compound & system & theory & remark & bond distance R(Si–N) [Å] & min. Si-C bond distance [Å] & longest Si–C bond length [Å] & height above the topmost non-hydrogen atom of the adsorbate-free surface [Å] \\
\hline
bare AlN(10$\bar{1}$0) surface & Si atom (in C5H16NSi2; bonded to N and 3 C) of reacted SiMe3(NHSiMe3) (split into C5H16NSi2 (on Al and N) and CH3 (on Al)), coverage 0.59 per nm² & r²SCAN+rVV10 & other products may be lower & 1.83 & 1.85 & 1.87 & 3.3 \\